Simulation summary

Q: What does r²SCAN+D4 give for In$_{2}$GaN$_{3}$ (P3m1)?
A: The calculated E$_{g}$^dir is 0.278 eV.

Q: What does PBE+D3(BJ) give for NiTa$_{2}$P$_{3}$F$_{3}$ (Cm)?
A: The density ρ is 6.566 g/cm3, the mean nearest-neighbour (NN) spacing is 2.152 Å, the unit-cell parameter a is 13.51 Å, the lattice parameter b is 2.719 Å, the lattice parameter c is 8.715 Å and the β (conventional cell) is 115.7 °.